Simulation summary

Crystal	Space group	Theory	Result
DyS2	P4/nmm	DFT (r2SCAN)	imaginary part of the interband dielectric function at 3 eV 1.2; imaginary part of the interband dielectric function at 5 eV 8.7
ordered Hf0.5Zr2.5In	Pbam	DFT (r2SCAN)	imaginary part of the interband dielectric function at 3 eV 15; imaginary part of the interband dielectric function at 5 eV 5.3
P2Sc3Te	P6_3/mmc	DFT (r2SCAN)	imaginary part of the interband dielectric function at 0.5 eV 0.08; imaginary part of the interband dielectric function at 0.75 eV 3.4; imaginary part of the interband dielectric function at 1 eV 14; imaginary part of the interband dielectric function at 1.25 eV 22; imaginary part of the interband dielectric function at 1.5 eV 14; imaginary part of the interband dielectric function at 2 eV 7.3
As2RhSr	Imm2	DFT (r2SCAN)	imaginary part of the interband dielectric function at 3 eV 11; imaginary part of the interband dielectric function at 5 eV 6.8
CrIr2Ti3	P4/mmm	DFT (r2SCAN)	imaginary part of the interband dielectric function at 3 eV 21; imaginary part of the interband dielectric function at 5 eV 14
LiSi2Th2	P4/mbm	DFT (r2SCAN)	imaginary part of the interband dielectric function at 3 eV 14; imaginary part of the interband dielectric function at 5 eV 5.5
K3Ag	Fm-3m	DFT (r2SCAN)	imaginary part of the interband dielectric function at 3 eV 1.6; imaginary part of the interband dielectric function at 5 eV 0.80
ordered Hf0.25Ti0.75C	Pm-3m	DFT (r2SCAN)	imaginary part of the interband dielectric function at 3 eV 16; imaginary part of the interband dielectric function at 5 eV 11
ordered Y2CTe0.5Se0.5	P-6m2	DFT (r2SCAN)	imaginary part of the interband dielectric function at 0.5 eV 0.40; imaginary part of the interband dielectric function at 0.75 eV 2.6; imaginary part of the interband dielectric function at 1 eV 5.5; imaginary part of the interband dielectric function at 1.25 eV 6.0; imaginary part of the interband dielectric function at 1.5 eV 6.2; imaginary part of the interband dielectric function at 2 eV 6.7
As2CaNiRu	I-4m2	DFT (r2SCAN)	imaginary part of the interband dielectric function at 0.5 eV 72; imaginary part of the interband dielectric function at 0.75 eV 40; imaginary part of the interband dielectric function at 1 eV 22; imaginary part of the interband dielectric function at 1.25 eV 20; imaginary part of the interband dielectric function at 1.5 eV 17; imaginary part of the interband dielectric function at 2 eV 15
IrPdZr4	P4/mcc	DFT (r2SCAN)	imaginary part of the interband dielectric function at 3 eV 12; imaginary part of the interband dielectric function at 5 eV 10
LaPt4Sr	F-43m	DFT (r2SCAN)	imaginary part of the interband dielectric function at 0.5 eV 32; imaginary part of the interband dielectric function at 0.75 eV 28; imaginary part of the interband dielectric function at 1 eV 43; imaginary part of the interband dielectric function at 1.25 eV 28; imaginary part of the interband dielectric function at 1.5 eV 25; imaginary part of the interband dielectric function at 2 eV 22
AgLa3Ni	C2/m	DFT (r2SCAN)	imaginary part of the interband dielectric function at 3 eV 11; imaginary part of the interband dielectric function at 5 eV 5.5
CaNi2Si3	Cmcm	DFT (r2SCAN)	imaginary part of the interband dielectric function at 0.5 eV 45; imaginary part of the interband dielectric function at 0.75 eV 47; imaginary part of the interband dielectric function at 1 eV 39; imaginary part of the interband dielectric function at 1.25 eV 34; imaginary part of the interband dielectric function at 1.5 eV 29; imaginary part of the interband dielectric function at 2 eV 23
Ga3Mg3Zr2	Pmmm	DFT (r2SCAN)	imaginary part of the interband dielectric function at 0.5 eV 27; imaginary part of the interband dielectric function at 0.75 eV 19; imaginary part of the interband dielectric function at 1 eV 19; imaginary part of the interband dielectric function at 1.25 eV 22; imaginary part of the interband dielectric function at 1.5 eV 21; imaginary part of the interband dielectric function at 2 eV 21
Cu11As3	Amm2	DFT (r2SCAN)	imaginary part of the interband dielectric function at 0.5 eV 88; imaginary part of the interband dielectric function at 0.75 eV 68; imaginary part of the interband dielectric function at 1 eV 45; imaginary part of the interband dielectric function at 1.25 eV 35; imaginary part of the interband dielectric function at 1.5 eV 32; imaginary part of the interband dielectric function at 2 eV 24